Relaxed structures from a DFT study of SiH2Cl2 adsorbed on Co/Si-terminated CoSi(100) precovered with 0.6 iPr-dad per nm²

They can include metastable forms and reference structures, such as a clean host or a free molecule. Learned potentials proposed many of the starting structures, and made any amorphous part.

A slab (C8Cl2Co64H18N2Si65), relaxed in rev-vdW-DF2 with the first 64 atoms held:
159
Lattice="12.4992 0 0 0 12.4992 0 0 0 30" pbc="T T F"
Co 0 2.219 6
Co 6.25 2.219 6
Co 3.125 5.344 6
Co 9.374 5.344 6
Co 0 8.469 6
Co 6.25 8.469 6
Co 3.125 11.594 6
Co 9.374 11.594 6
Si 0.983 0 6.055
Si 7.232 0 6.055
Si 4.107 3.125 6.055
Si 10.357 3.125 6.055
Si 0.983 6.25 6.055
Si 7.232 6.25 6.055
Si 4.107 9.374 6.055
Si 10.357 9.374 6.055
Si 4.687 0.58 6.874
Si 10.937 0.58 6.874
Co 2.468 1.562 6.929
Co 8.718 1.562 6.929
Si 1.562 3.704 6.874
Si 7.812 3.704 6.874
Co 5.593 4.687 6.929
Co 11.842 4.687 6.929
Si 4.687 6.829 6.874
Si 10.937 6.829 6.874
Co 2.468 7.812 6.929
Co 8.718 7.812 6.929
Si 1.562 9.954 6.874
Si 7.812 9.954 6.874
Co 5.593 10.937 6.929
Co 11.842 10.937 6.929
Co 4.687 2.468 8.21
Co 10.937 2.468 8.21
Co 1.562 5.593 8.21
Co 7.812 5.593 8.21
Co 4.687 8.718 8.21
Co 10.937 8.718 8.21
Co 1.562 11.842 8.21
Co 7.812 11.842 8.21
Si 0.58 1.562 8.264
Si 6.829 1.562 8.264
Si 3.704 4.687 8.264
Si 9.954 4.687 8.264
Si 0.58 7.812 8.264
Si 6.829 7.812 8.264
Si 3.704 10.937 8.264
Si 9.954 10.937 8.264
Co 5.344 0 9.139
Co 11.594 0 9.139
Si 3.125 0.983 9.084
Si 9.374 0.983 9.084
Co 2.219 3.125 9.139
Co 8.469 3.125 9.139
Si 0 4.107 9.084
Si 6.25 4.107 9.084
Co 5.344 6.25 9.139
Co 11.594 6.25 9.139
Si 3.125 7.232 9.084
Si 9.374 7.232 9.084
Co 2.219 9.374 9.139
Co 8.469 9.374 9.139
Si 0 10.357 9.084
Si 6.25 10.357 9.084
Co 0.012 2.215 10.425
Co 6.259 2.216 10.425
Co 9.387 5.339 10.428
Co 3.136 5.356 10.429
Co 0.021 8.467 10.422
Co 6.265 8.459 10.419
Co 3.144 11.584 10.416
Co 9.385 11.591 10.424
Si 0.983 0.003 10.47
Si 7.232 0.004 10.489
Si 4.105 3.125 10.494
Si 10.358 3.121 10.492
Si 7.235 6.248 10.494
Si 0.988 6.254 10.499
Si 4.114 9.37 10.482
Si 10.367 9.367 10.48
Si 4.691 0.57 11.295
Si 10.95 0.571 11.316
Co 2.478 1.539 11.302
Co 8.734 1.539 11.317
Si 1.568 3.697 11.304
Si 7.815 3.692 11.305
Co 5.606 4.655 11.312
Co 11.861 4.659 11.315
Si 4.697 6.818 11.304
Si 10.949 6.817 11.302
Co 8.745 7.788 11.309
Si 1.586 9.944 11.294
Si 7.811 9.943 11.294
Co 5.61 10.905 11.302
Co 11.853 10.918 11.336
Co 2.467 7.83 11.364
Co 4.726 2.477 12.614
Co 10.978 2.477 12.613
Co 1.606 5.607 12.626
Co 7.859 5.614 12.611
Co 4.739 8.734 12.596
Co 11.004 8.739 12.605
Co 1.566 11.833 12.551
Co 7.845 11.869 12.608
Si 9.954 10.938 12.737
Si 0.597 1.521 12.83
Si 9.984 4.666 12.835
Si 6.866 7.799 12.845
Si 3.706 10.909 12.793
Si 6.851 1.539 12.855
Si 3.735 4.657 12.861
Si 0.625 7.78 12.854
Co 2.201 3.058 13.407
Co 8.459 3.078 13.415
Co 5.344 6.198 13.403
Co 11.583 6.198 13.413
Co 8.469 9.334 13.399
Co 5.315 12.434 13.4
Si 3.197 0.913 13.454
Si 9.46 0.956 13.492
Si 0.091 4.058 13.471
Si 6.345 4.068 13.474
Si 3.227 7.176 13.482
Si 9.474 7.203 13.465
Si 0.084 10.252 13.486
Si 6.346 10.312 13.463
Co 11.571 12.448 13.528
Co 2.221 9.336 13.612
N 12.048 11.011 15.053
H 10.142 10.172 15.197
N 2.471 9.986 15.374
H 4.191 8.822 15.476
C 0.6 11.566 15.809
C 10.924 10.49 15.912
H 11.775 8.488 15.997
C 1.869 11.045 15.965
C 3.551 9.351 16.196
H 10.086 12.473 16.248
H 4.774 11.163 16.29
H 0.335 12.417 16.44
H 2.337 7.58 16.571
C 11.393 9.26 16.684
H 2.446 11.565 16.738
C 10.334 11.564 16.818
C 4.455 10.336 16.944
C 2.924 8.32 17.136
H 10.552 8.829 17.247
H 5.356 9.794 17.266
H 9.406 11.182 17.269
H 12.191 9.522 17.396
H 11.018 11.835 17.637
H 3.703 7.784 17.701
H 3.987 10.755 17.847
H 2.252 8.812 17.857
Cl 1.313 2.703 18.721
Si 2.006 3.045 20.625
Cl 3.097 4.784 20.708
H 2.892 1.92 21.001
H 0.843 3.19 21.53

A slab (C8Cl2Co64H18N2Si65), relaxed in rev-vdW-DF2 with the first 64 atoms held:
159
Lattice="12.4992 0 0 0 12.4992 0 0 0 30" pbc="T T F"
Co 0 2.219 6
Co 6.25 2.219 6
Co 3.125 5.344 6
Co 9.374 5.344 6
Co 0 8.469 6
Co 6.25 8.469 6
Co 3.125 11.594 6
Co 9.374 11.594 6
Si 0.983 0 6.055
Si 7.232 0 6.055
Si 4.107 3.125 6.055
Si 10.357 3.125 6.055
Si 0.983 6.25 6.055
Si 7.232 6.25 6.055
Si 4.107 9.374 6.055
Si 10.357 9.374 6.055
Si 4.687 0.58 6.874
Si 10.937 0.58 6.874
Co 2.468 1.562 6.929
Co 8.718 1.562 6.929
Si 1.562 3.704 6.874
Si 7.812 3.704 6.874
Co 5.593 4.687 6.929
Co 11.842 4.687 6.929
Si 4.687 6.829 6.874
Si 10.937 6.829 6.874
Co 2.468 7.812 6.929
Co 8.718 7.812 6.929
Si 1.562 9.954 6.874
Si 7.812 9.954 6.874
Co 5.593 10.937 6.929
Co 11.842 10.937 6.929
Co 4.687 2.468 8.21
Co 10.937 2.468 8.21
Co 1.562 5.593 8.21
Co 7.812 5.593 8.21
Co 4.687 8.718 8.21
Co 10.937 8.718 8.21
Co 1.562 11.842 8.21
Co 7.812 11.842 8.21
Si 0.58 1.562 8.264
Si 6.829 1.562 8.264
Si 3.704 4.687 8.264
Si 9.954 4.687 8.264
Si 0.58 7.812 8.264
Si 6.829 7.812 8.264
Si 3.704 10.937 8.264
Si 9.954 10.937 8.264
Co 5.344 0 9.139
Co 11.594 0 9.139
Si 3.125 0.983 9.084
Si 9.374 0.983 9.084
Co 2.219 3.125 9.139
Co 8.469 3.125 9.139
Si 0 4.107 9.084
Si 6.25 4.107 9.084
Co 5.344 6.25 9.139
Co 11.594 6.25 9.139
Si 3.125 7.232 9.084
Si 9.374 7.232 9.084
Co 2.219 9.374 9.139
Co 8.469 9.374 9.139
Si 0 10.357 9.084
Si 6.25 10.357 9.084
Co 0.009 2.212 10.427
Co 6.272 2.234 10.442
Co 3.129 5.334 10.419
Co 9.377 5.341 10.447
Co 0.011 8.47 10.418
Co 6.248 8.466 10.416
Co 3.134 11.602 10.428
Co 9.379 11.579 10.431
Si 0.981 0.005 10.495
Si 4.12 3.129 10.495
Si 10.357 3.117 10.498
Si 7.235 6.238 10.519
Si 0.985 6.252 10.485
Si 4.1 9.394 10.477
Si 10.353 9.372 10.491
Si 7.231 12.495 10.495
Si 4.695 0.579 11.311
Si 10.937 0.56 11.303
Co 2.489 1.545 11.313
Co 8.738 1.527 11.305
Si 1.564 3.69 11.297
Si 7.842 3.71 11.312
Co 11.866 4.653 11.299
Si 4.67 6.836 11.289
Si 10.969 6.821 11.276
Co 2.473 7.802 11.293
Si 7.815 9.937 11.321
Si 1.559 9.955 11.301
Co 5.603 10.925 11.307
Co 11.853 10.911 11.312
Co 5.631 4.69 11.374
Co 8.739 7.776 11.366
Co 4.74 2.501 12.621
Co 10.989 2.471 12.614
Co 1.606 5.621 12.597
Co 10.982 8.739 12.602
Co 4.687 8.765 12.584
Co 7.842 11.838 12.62
Co 1.603 11.87 12.61
Si 3.701 4.684 12.743
Si 6.768 7.859 12.675
Co 7.849 5.629 12.771
Si 0.62 7.819 12.848
Si 9.95 10.874 12.837
Si 0.613 1.54 12.859
Si 6.876 1.53 12.866
Si 10.022 4.665 12.85
Si 3.73 10.943 12.85
Co 2.215 3.084 13.409
Co 8.492 3.06 13.39
Co 11.647 6.193 13.372
Co 2.204 9.35 13.411
Co 11.571 12.43 13.407
Co 5.33 12.463 13.428
Si 9.463 0.918 13.469
Si 3.216 0.961 13.484
Si 6.361 3.963 13.518
Si 0.103 4.057 13.471
Co 5.3 6.253 13.468
Si 3.181 7.232 13.465
Si 9.602 7.168 13.494
Co 8.355 9.277 13.516
Si 0.091 10.321 13.476
Si 6.287 10.334 13.502
C 7.801 6.185 14.773
N 8.553 7.438 14.929
N 5.708 4.971 14.968
C 6.369 6.184 15.163
H 8.339 5.369 15.294
H 4.088 3.755 15.415
H 10.416 9.338 15.836
H 8.729 9.922 15.937
C 4.777 4.406 15.987
H 3.421 6.111 16.033
H 6.026 6.813 15.993
H 10.927 6.859 16.242
C 8.966 7.788 16.32
H 6.137 2.749 16.382
C 9.465 9.227 16.378
C 3.953 5.447 16.731
C 5.597 3.531 16.936
H 9.663 5.778 16.885
C 10.018 6.818 16.867
H 8.048 7.711 16.934
H 3.201 4.931 17.346
H 4.571 6.062 17.404
H 9.629 9.526 17.424
H 6.332 4.141 17.486
H 4.936 3.041 17.667
H 10.293 7.099 17.895
Cl 11.343 0.201 18.997
H 0.857 1.984 20.051
Si 12.443 0.938 20.566
Cl 1.078 11.94 21.4
H 11.512 1.447 21.6
